With OFR2, we obtain for Mo-site vanadium (6-fold site) in tetragonal Mo5Si3 (10% V) a density of states within about 0.4 eV of the Fermi energy of 0.617 states/eV per atom. With DFT (PBEsol), we obtain for cubic Ca3AlO (Pm-3m) a density of states within about 0.4 eV of the Fermi energy of 0.567 states/eV per atom, a G_Hill of 26.29 GPa, an isotropic Young's modulus in the Voigt–Reuss–Hill (VRH) scheme of 68.02 GPa, a single-crystal elastic constant C11 of 68.47 GPa, a single-crystal elastic constant C12 of 48.13 GPa and a single-crystal elastic constant C44 of 48.61 GPa. Calculations on the neutral W vacancy (site 3 of 3) in orthorhombic Nb2W3MoC6 (Pmm2) (48-atom cell) with DFT (r2SCAN) yield a density of states within about 0.4 eV of the Fermi energy of 0.414 states/eV per atom. With BLYP, we obtain for the neutral W vacancy in tetragonal Ta3W2Fe (P4/mmm) (24-atom cell) a density of states within about 0.4 eV of the Fermi energy of 0.777 states/eV per atom, a spin polarization near the Fermi level of 10.80 %, a total spin moment per cell of 2.831 Bohr magnetons and a maximum atom-resolved spin moment of 1.182 Bohr magnetons. With r2SCAN+D3(BJ), we obtain for Nb-site Pt (site 2 of 2) in hexagonal NbSe2 (P6_3/mmc) (1 in 16) (remark: doubtful: the cells may differ in a second way, such as a distortion that only some of them made, so their differences needn't come from the stated change) a density of states within about 0.4 eV of the Fermi energy of 0.486 states/eV per atom. With DFT (r2SCAN), we obtain for a neutral H interstitial in tetragonal TiNbZn2 (P4/mmm) (32-atom cell) a density of states within about 0.4 eV of the Fermi energy of 0.587 states/eV per atom. With DFT (r2SCAN), we obtain for Ti substituting for Ta (site 1 of 4) in Ta2CN (P-6m2) (4.17% Ti) a density of states within about 0.4 eV of the Fermi energy of 0.520 states/eV per atom. With DFT (r2SCAN), we obtain for the neutral Pd self-interstitial in hexagonal CaPd4Al6 (P-6m2) (33-atom cell) a density of states within about 0.4 eV of the Fermi energy of 0.307 states/eV per atom. With DFT (PBEsol), we obtain for Mn-site Ti in orthorhombic Mn2ZrCSi (Cmcm) (1 in 12) a density of states within about 0.4 eV of the Fermi energy of 0.696 states/eV per atom, a spin polarization near the Fermi level of -2.21 %, a total spin moment per cell of 9.066 Bohr magnetons and a maximum atom-resolved spin moment of 0.989 Bohr magnetons. Calculations on Al-site Sn (site 1 of 3) in tetragonal RuCu4Al10 (I4/mmm) (1 in 20) with HISS yield a density of states within about 0.4 eV of the Fermi energy of 0.272 states/eV per atom. Calculations on L12 VPd3 with r2SCAN+D3(BJ)-ATM yield a density of states within about 0.4 eV of the Fermi energy of 0.904 states/eV per atom, a spin polarization near the Fermi level of 54.43 % and a maximum atom-resolved spin moment of 1.847 Bohr magnetons. With r2SCAN+SOC, we obtain for Rh-site Ag (next to 8 Cu and 4 Rh) in tetragonal Rh3Cu4 (I4/mmm) (16.7% Ag) a density of states within about 0.4 eV of the Fermi energy of 0.734 states/eV per atom. With vdW-DF3-opt2, we obtain for TaMo4CN4 (P3m1) a density of states within about 0.4 eV of the Fermi energy of 0.411 states/eV per atom. With HISS, we obtain for trigonal Y3PtGa3Sn2 (P31m) a density of states within about 0.4 eV of the Fermi energy of 0.383 states/eV per atom. Calculations on tetragonal CrNi6Sb (P4/mmm) with DFT (PBEsol) yield a density of states within about 0.4 eV of the Fermi energy of 1.054 states/eV per atom, a spin polarization near the Fermi level of 35.56 % and a maximum atom-resolved spin moment of 1.892 Bohr magnetons. Calculations on In-site Pb in trigonal BaMgAg2In2 (P-3m1) (12.5% Pb) with r2SCAN+SOC yield a density of states within about 0.4 eV of the Fermi energy of 0.466 states/eV per atom.